Computed values

Formula	Space group	System	Functional	Result
VGaO3	C2/c	random alloy	r2SCAN+U	enthalpy of mixing 19.2 meV/atom; regular solution parameter Ω 0.192 eV per shared site; mass density 5.64 g/cm³; V/V_Vegard − 1 0.5 %
Gd0.667Y2.333GaO6	Cmc21	random solid solution	r²SCAN	enthalpy of mixing 1.1 meV/atom; regular solution parameter Ω 0.021 eV per shared site; net magnetic spin moment μ_spin 0.00 Bohr magnetons per atom; mass density 5.93 g/cm³; V/V_Vegard − 1 0.0 %
Sr2Cu0.25Pd0.75O3	Immm	random solid solution	r²SCAN	enthalpy of mixing -3.4 meV/atom; regular solution parameter Ω -0.108 eV per shared site; net magnetic spin moment μ_spin 0.00 Bohr magnetons per atom; mass density 5.92 g/cm³; V/V_Vegard − 1 0.0 %
HfSe1.5S1.5	P21/m	random solid solution	r2SCAN+rVV10	enthalpy of mixing 11.3 meV/atom; regular solution parameter Ω 0.060 eV per shared site; mass density 6.46 g/cm³; V/V_Vegard − 1 0.8 %